Calculated properties

When Cl4Cs4ITl (space group I4/m, tetragonal) is calculated with HISS+SOC (remark: doubtful: it includes the strain energy of another functional's geometry), the formation energy referenced to the I4 phases of Cs4TlCl5 and Cs4TlI5 is 17.01 meV/atom.
When GeMg2N4Si (space group I-4, tetragonal) is calculated with evGW@r²SCAN, the computed smallest valence-to-conduction band gap at the same k-point is 5.352 eV.